We ran HSE06-D3(BJ)//r2SCAN+rVV10 on the reaction O-H* + Ru(EtCp)2 → O-Ru(EtCp)* + EtCpH (Ru(EtCp)2 = bis(ethylcyclopentadienyl)ruthenium) at a full inhibitor layer of (dimethylamino)dimethyl(octyl)silane (bound by SiMe2(nOct)(NMe2) + H* → SiC10H23* + C2H7N; 0.7 per nm²) on methylated a-SiO₂ (SiOCH model) with 2.8 Si-CH₃ and 1.4 OH per nm² (lateral cell area: 1.45 nm²) (remark: not checked against measurements; one patch of a glass that a learned potential made; the slab may have a lower form) and found that its energy of the transition state with respect to the separated reactants is 1.80 eV, its activation energy from the adsorbed state is 2.54 eV, its transition-state energy difference between the inhibited and uninhibited surfaces (inhibited − uninhibited, each at its best site) is 0.56 eV, its reaction energy with the products still adsorbed, referenced to the separated reactants is 1.07 eV and its overall energy change of reaction from isolated reactants to isolated products is 2.58 eV.